According to HSEsol+SOC, the Pb$_6$S$_5$Te (110) surface in P2/m, monoclinic (3.7 Å thick) (remark: doubtful: it includes the strain energy of another functional's geometry) has a surface energy γ of 0.43 J m⁻².
According to PET-MAD-S 1.6 (machine-learned potential), Ba substituting for Sr (site 2 of 2) in Sr3TaAl2O9 in P-3m1 (1 in 9) has a substitution energy of 0.49 eV.